First-principles data

| compound | case | method | remark | result |
|---|---|---|---|---|
| reaction [Ba(C3H3O4)(H2O)8]⁺(aq) ⇌ [Ba(C3H2O4)(H2O)8](aq) + H⁺(aq) | ligand, in any protonation state: malonate | PBE0-D3(BJ)/SMD//B3LYP-D4 with no outer waters and a literature proton hydration energy | the same calculation in ωB97M-V/SMD missed its lab check; the method's mean absolute error on like measurements is 4.1 log units | −log₁₀ Ka (T = 25 °C) 9.3 |
| ionization of [Ce(C4H5O6)(H2O)6]²⁺ in water to H⁺ and the conjugate base [Ce(C4H4O6)(H2O)6]⁺ | ligand, in any protonation state: L-tartrate | r²SCAN-D4/SMD//B3LYP-D4 with no outer waters and a literature proton hydration energy | the same calculation in ωB97M-V/SMD missed its lab check; the method's mean absolute error on like measurements is 4.0 log units; Ce's f orbital was held fixed, which can move it by several kJ/mol | −log₁₀ Ka (T = 25 °C) -1.6 |
| the aqueous equilibrium [Ca(C2H3O2)(H2O)6]⁺ ⇌ [Ca(C2H3O2)(OH)(H2O)4] + H2O + H⁺ | ligand, in any protonation state: acetate | ωB97M-V/SMD//B3LYP-D4 with no outer waters and a literature proton hydration energy | this method missed its lab check; the method's mean absolute error on like measurements is 4.1 log units | −log₁₀ Ka (T = 25 °C) 15.4; standard reaction free energy ΔG° at 25 °C 87.8 kJ mol⁻¹ |
| aqueous protolysis reaction [Au(C3H4N2)(H2O)3]³⁺ ⇄ [Au(C3H4N2)(OH)(H2O)2]²⁺ + H⁺ | ligand, in any protonation state: pyrazole | ωB97M-V/SMD//B3LYP-D4 with 12 explicit outer waters | this method missed its lab check; the method's mean absolute error on like measurements is 1.6 log units | −log₁₀ Ka (T = 25 °C) -3.3; standard reaction free energy ΔG° at 25 °C -18.6 kJ mol⁻¹ |
| dissociation equilibrium [Ce(C3H3O4)(OH)(H2O)6]²⁺ ⇄ H⁺ + [Ce(C3H2O4)(OH)(H2O)4]⁺ + 2 H2O in aqueous medium | ligand, in any protonation state: malonate | PBE0-D3(BJ)/SMD//B3LYP-D4 with no outer waters and a literature proton hydration energy | the same calculation in ωB97M-V/SMD missed its lab check; the method's mean absolute error on like measurements is 4.1 log units | −log₁₀ Ka (T = 25 °C) -2.2 |
| reaction [Zr(C2H3O2)2(OH)2(H2O)](aq) ⇌ [Zr(C2H3O2)2(OH)3]⁻(aq) + H⁺(aq) | ligand, in any protonation state: acetate | r²SCAN-D4/SMD//B3LYP-D4 with 12 explicit outer waters | the same calculation in ωB97M-V/SMD missed its lab check; the method's mean absolute error on like measurements is 2.6 log units | −log₁₀ Ka (T = 25 °C) 3.5 |
| reaction [Cd(C4H4O6)(H2O)5] ⇌ [Cd(C4H4O6)(OH)(H2O)2]⁻ + 2 H2O + H⁺ in aqueous solution | ligand, in any protonation state: L-tartrate | LC-ωPBE-D3(BJ)/SMD//B3LYP-D4 with no outer waters and a literature proton hydration energy | the same calculation in ωB97M-V/SMD missed its lab check; the method's mean absolute error on like measurements is 4.1 log units | −log₁₀ Ka (T = 25 °C) 10.0 |
| H⁺ release from aqueous [Co(C2H6O7P2)(H2O)4]⁺ with elimination of H2O to form dissolved [Co(C2H5O7P2)(H2O)3] | ligand, in any protonation state: 1-hydroxyethane-1,1-diphosphonate | r²SCAN-D4/SMD//B3LYP-D4 with no outer waters and a literature proton hydration energy | the same calculation in ωB97M-V/SMD missed its lab check; the method's mean absolute error on like measurements is 4.0 log units; a ligand is largely a radical, so the oxidation state is only formal | −log₁₀ Ka (T = 25 °C) 0.8 |